compound	symmetry	case	functional	remark	result
orthorhombic TiTaIrNi$_5$	No. 25	ε$_{biax}$ = -1.5% in the (010) plane, all other strains zero	r2SCAN	doubtful	E$_{strain}$ 9.918 meV per atom
hexagonal Sr$_2$AuCuP$_2$	No. 187	-	PET-OMat-S (machine-learned potential)	-	compression modulus 63 GPa
tetragonal Pb$_2$HfNbSe$_6$	No. 123	-	r2SCAN	-	computed E$_{gap}$ 0.00 eV
CaAgAs	P-6m2	-	HSE06	doubtful: it includes the strain energy of another functional's geometry	E$_f$ -0.81 eV/atom
cubic BaPbGe$_2$O$_6$	No. 225	cell parameters taken from SrPbGe$_2$O$_6$	MACE-MPA-0 (machine-learned potential)	-	compression modulus 198 GPa
monoclinic InSb$_2$Se$_4$	No. 12	C2/m-type order, 40% pairs of dissimilar atoms	rev-vdW-DF2	-	density of states N(E) averaged over approximately E$_F$ ± 0.4 eV 0.368 states/eV per atom
orthorhombic CH$_4$N$_2$S (thiocarbamide)	No. 18	at 0.5 GPa	AK13	-	average electron effective mass 2.44 m_0
tetragonal HfZr$_3$O$_8$	No. 121	(100) plane strained biaxially by +0.75%	optB88-vdW	-	computed E$_{gap}$ 4.19 eV